DFT results

At the PBEsol+DMFT at 600 K with a fixed double counting, paramagnetic level, Ti3Mn4Sb (Im-3m) (double counting: fixed, bands: pbesol, kelvin: 600) shows a DMFT spectral gap in the paramagnetic state of 0.0 eV, a DMFT mass enhancement of 2.08, a DMFT Sommerfeld coefficient per mole of formula units of 59.0 mJ/(mol K²), a DMFT long-time local moment along one axis in the paramagnetic state, maximum over sites of 1.01 μB and a largest instantaneous local magnetic moment along one axis from DMFT of 2.22 μB.

According to GGA-PBEsol, the (11-28) surface of La2Be2GeSi (P63mc) has a surface formation energy of 1.40 J/m2.

According to r²SCAN+rVV10, ScAlP2 (Pnma) has a ΔEf of -0.94 eV per atom.

At the r²SCAN level, MgMn2Pd3 (P2/m) shows a lowest energy among non-FM spin configurations, referenced to FM of -94 meV per magnetic atom.

According to HSE06, Mg2Sb2O7 (Fd-3m) has a theoretical electronic band gap of 3.13 eV.

At the r²SCAN level, Sc(AsF6)F2 (P2_12_12_1) shows a theoretical minimum vertical gap between the valence and conduction bands of 5.85 eV.

At the r²SCAN+U level, CuVF4 (P2_1/c) shows a theoretical minimum vertical gap between the valence and conduction bands of 0.72 eV.

At the r²SCAN+rVV10 level, Na4MgWO6 (C2/m) shows a bulk elastic modulus of 92 GPa.

According to HSE06, KLaReTcO6 (P-6m2) has a theoretical electronic band gap of 1.56 eV.

According to r²SCAN+rVV10, CoInIrS4 (P2/c) has a largest atomic magnetic moment of 2.15 μB, a magnetization of 0.00 T and a lowest energy among non-FM spin configurations, referenced to FM of -97 meV per magnetic atom.

According to r²SCAN, GaZr3N5 (Cmc2_1) has a ρ of 6.12 g/cm³, an E_compound − E_competing phases of 66 meV per atom and a cohesive energy of 6.36 eV per atom.

According to HSE06, LiCa2CuSeS2 (R3m) has a theoretical minimum vertical gap between the valence and conduction bands of 3.02 eV.

At the r²SCAN level, zinc-blende InSb (F-43m) shows a ΔEf of -0.25 eV per atom. Measurements on InSb (F-43m) find a formation enthalpy of -30.5 kJ/mol (cubic, 298 K).

According to r²SCAN+rVV10, B2S2O9 (C2) has a shear elastic modulus of 42 GPa and a Young modulus of 94 GPa.

According to r²SCAN+DMFT at 600 K, paramagnetic, Sr4Mo3O10 (I4/mmm) has a largest instantaneous local magnetic moment along one axis from DMFT of 1.80 μB, a DMFT long-time local moment along one axis in the paramagnetic state, maximum over sites of 0.67 μB and a DMFT spectral gap in the paramagnetic state of 0.0 eV.

According to r²SCAN, a (100)-oriented surface of Mn3Ga (Pm-3m) has a surface formation energy of 1.61 J/m2.